Sn3GeO8 in Cmmm; HSEsol; calculated widest band gap in the vicinity of the Fermi level 2.708 eV; calculated HOMO-LUMO gap 2.708 eV